r2SCAN with HSE06 band edges run on Bi/Si(110) Schottky junction finished: electron barrier = 0.601 eV, hole barrier = 0.518 eV
r2SCAN+rVV10 run on rhombohedral MgB9N(0001)/rhombohedral ZnPdF6(01-12) finished: work of separation = 4.55 J/m², shortest distance across = 1.32 Å, interface dipole = -3.38 eV
r2SCAN+rVV10 with HSE06 band edges run on film of tetragonal InBi(001) on rhombohedral MgCN2(01-12) (remark: this method failed a lab check: a barrier's change between two metals on one substrate) finished: electron barrier = 3.61 eV, hole barrier = 1.42 eV
r2SCAN+rVV10 run on P63/mmc Ti2AlN(0001) on P63mc CdSe(0001)B, fit 2 (remark: this method failed a lab check: work of separation) finished: work of separation = 3.28 J/m²